La3Rh2CuIn3 [P-62m], (10-10) surface, 13.0 Å film; HSE06 (remark: doubtful); E_vac − EF: 2.6 eV
Ru3Ni (11-20) [No. 187], 6.7 Å thick film; optB86b-vdW; E_vac − EF: 4.7 eV
PdRuF6 (10-10) [No. 148], 7.2 Å thick film; PBEsol; E_vac − EF: 6.1 eV
TiMoAl2 [Imm2], (010) surface, 10.5 Å film; r2SCAN+D3(BJ)-ATM; E_vac − EF: 4.3 eV
AgCrTe2 [R-3m], (10-10) surface, 3.4 Å film; PBEsol; E_vac − EF: 5.0 eV
FePd2Cu, (100) slab, thickness ≈ 8 Å, indexed as {110} in the underlying tetragonal cell, Zn substituted for the outermost Cu; HSE06; E_vac − EF: 4.3 eV
LaZnAl (110) [No. 12], 7.9 Å thick film; LDA; E_vac − EF: 3.3 eV
ordered In0.5Ga0.5Bi, (110) slab, slab thickness of about 13 Å, indexed in the ordered cell, Bi atoms nearest the surface replaced with As; WC; E_vac − EF: 4.2 eV
W2Pt3Pd (110) [No. 25], 9.0 Å thick film; r²SCAN; E_vac − EF: 5.3 eV
ZrMoGe (001) [No. 62], 4.1 Å thick film; r2SCAN+SOC; E_vac − EF: 4.3 eV
Mn2VS4 (001) [No. 12], 5.2 Å thick film; PBEsol; E_vac − EF: 5.5 eV
Co2Ni7 (11-20) [No. 162], 6.4 Å thick film; r²SCAN; E_vac − EF: 4.6 eV
Pt3Sn2 (110) [No. 62], 8.9 Å thick film; LDA; E_vac − EF: 4.8 eV
Sr2MgAu, (110) film, about 8 Å thick (on the ordered crystal's own axes), with Ag for the outermost Au; HSE06; E_vac − EF: 2.6 eV
HfPdSi2 (010) [No. 26], 7.0 Å thick film; EV93; E_vac − EF: 3.1 eV
YAsS [Pnma], (010) surface, 5.7 Å film; HSE06; E_vac − EF: 4.8 eV
CuSnSb2 (110) [No. 122], 6.5 Å thick film; r2SCAN+SOC; E_vac − EF: 4.9 eV
Hf2BN (100) [No. 63], 8.3 Å thick film; HSE06; E_vac − EF: 3.8 eV
Pd2Te2SeS [P3m1], sheet, 3 layers; r2SCAN+D3(BJ) (remark: doubtful); E_vac − EF: 6.1 eV
Ti2Nb2In, (010) film, about 11 Å thick (on the ordered crystal's own axes), with Sn for the outermost In; PBEsol; E_vac − EF: 4.2 eV
CaMg6Zn6 (10-11) [No. 191], 4.2 Å thick film; GAM; E_vac − EF: 3.5 eV
Ba5Mg [P4/mmm], (110) surface, 6.1 Å film; HSE06; E_vac − EF: 2.4 eV
Ru2ZnAl3 (101) [No. 123], 8.7 Å thick film; r²SCAN; E_vac − EF: 3.9 eV
ordered Sr2.5Ca0.5Zn2 (110) [No. 123], 10.9 Å thick film; MS-PBEl; E_vac − EF: 2.6 eV